MoF6 adsorbed on a free sheet of graphene, coverage 0.77 per nm², intact by r²SCAN+rVV10 => shortest non-bonded adsorbate Mo to surface C distance 3.94 Å, largest-magnitude change in Mo-F bond length on adsorption (signed) 0.032 Å